We ran DD-PBE0 on r2SCAN geometries on interstitially incorporated Cs in amorphous Si₂N₂O (charge state +1, EF at midgap, averaged over the lowest-energy site of each cell) (remark: not checked against measurements; a learned potential made the glass; the guest binds to a flaw of the glass in some cells; the glass settled further in some cells) and found that its solution energy relative to a free Cs atom is -1.48 eV.

When tetragonal (P4mm) KNbO₃(001) sandwiched between short-circuited Rh(001) electrodes (16 cation planes thick, ending in NbO₂ below and KO above, fcc Rh strained to fit the film, abrupt single-domain model, polarized toward the top interface, planes counted from the interface that the polarization points away from) is calculated with r2SCAN+rVV10 (remark: not checked against measurements), the out-of-plane polar off-centering of cations relative to anions in cation plane 7 is 0.15 angstrom, the out-of-plane polar off-centering of cations relative to anions in cation plane 8 is 0.10 angstrom, the out-of-plane polar off-centering of cations relative to anions in cation plane 9 is 0.15 angstrom, the out-of-plane polar off-centering of cations relative to anions in cation plane 10 is 0.10 angstrom, the out-of-plane polar off-centering of cations relative to anions in cation plane 11 is 0.15 angstrom and the out-of-plane polar off-centering of cations relative to anions in cation plane 12 is 0.10 angstrom.

When the band of the Al-O stretch of OH bonded to two Al (3 modes per cell) at the reacting site after the step O-H* + HfI4 → O-HfI3* + HI on hydroxylated α-Al₂O₃(0001) (15.3 bridging OH/nm²) (lateral cell size 1.4 nm²) is calculated with rev-vdW-DF2 (remark: such values missed their lab check in r2SCAN+rVV10; the product may have lower forms; less sure, as it couples to atoms that were held), the intensity-weighted mean harmonic frequency is 670 cm⁻¹.

When the transition state of the gas-phase silylation MoH2Cp2 + Si2Cl6 → MoH(SiCl3)Cp2 + SiHCl3 (singlet reaction channel) is calculated with ωB97X-D3(BJ), the absolute value of the imaginary frequency is 171 cm⁻¹ and the Hirshfeld charge of the first reactant fragment is 0.63 e.

When cation-codoped polar orthorhombic ZrO₂ containing Ca (6.25% of cation sites) and Ta (12.5% of cation sites) (fully relaxed, one Zr₂₆Ta₄Ca₂O₆₄ SQS, uniform switching through the tetragonal P4_2/nmc structure) is calculated with HSE06 on r2SCAN+rVV10 geometries (remark: not checked against measurements), the switching barrier Eb is 30.8 meV per formula unit.

We ran RPBE on r2SCAN geometries on Ga diffusion by exchange with a vacancy in tetragonal TiAlN₂ in #141 (atomically ordered alloy, impurity substituting for nitrogen and paired with a vacant nitrogen site) (remark: the same calculation in r2SCAN missed its lab check) and found that its Q at fixed vacancy concentration is 2.43 eV.

We ran ωB97M-V/SMD//B3LYP-D4 with no outer waters on the [AsO₃(C₂H₃O₂)]²⁻ dianion in the aqueous phase (tetrahedral, singlet, ligand bound by 1 carboxyl O; ligand, in any protonation state: acetate) and found that its IAO charge on As is 2.05 e, its intrinsic atomic orbital charge on the acetate ligand is -0.63 e and its average net charge per oxo ligand from IAO population analysis is -1.14 e.

We ran r²SCAN on an Au interstitial in fluorite calcium fluoride and found that its Bader charge of the Au atom in charge state +1 is 0.60 e.

When Ag on Zr's site in ZrC in Fm-3m is calculated with r²SCAN (remark: not checked against measurements), the defect formation energy of dissolved Ag, chemical potentials fixed by bulk Ag and bulk Zr is 7.53 eV.

We ran transition-state theory on HSE06-D3(BJ)//r2SCAN+rVV10 on the reaction O-Sn(tBu)(NMe2)2* + H2O → O-Sn(tBu)(NMe2)(OH)* + HNMe2 (co-reactant's ligand exchange; following O-H* + Sn(tBu)(NMe2)3 → O-Sn(tBu)(NMe2)2* + HNMe2; the grafted Sn is bonded to one O and one OH of the surface) on hydroxylated β-Ga2O3(010), with 5.8 terminal OH and 5.8 bridging OH per nm² (1.37 nm² cell) (remark: r2SCAN+rVV10 missed its lab check on barriers; a higher saddle may lie on the way; a lower path may exist; the barrier may be largely the molecule's release from another site) and found that its common logarithm of the rate constant in s⁻¹ for the adsorbed reactant to cross the barrier at 300 °C is 5.9 and its common logarithm of the rate constant in s⁻¹ for the adsorbed reactant to cross the barrier at 400 °C is 7.0.

We ran HSE06 on fluorine substituting for oxygen in amorphous InGaZnO₄ generated with a cooling rate of 270 K/ps (oxygen site, nearest neighbors in the defect-free cell: Ga 1.88 Å, In 2.08 Å, Zn 2.28 Å, In 2.36 Å) (remark: a learned potential made the glass; not checked against measurements; one site in one model; includes a lasting rearrangement of the glass) and found that its Fermi level, counted upwards from the conduction band minimum, at which the ion takes two electrons and parts into a neutral O vacancy and a distant ion (charge +1) is 0.26 eV.

When Mg-doped layered hexagonal BeO (25% of cation sites, layers held flat) (fully relaxed, single Be₃₆Mg₁₂O₄₈ SQS) is calculated with r²SCAN (remark: not checked against measurements), the cell parameter a is 2.863 angstrom and the lattice constant c is 4.835 angstrom.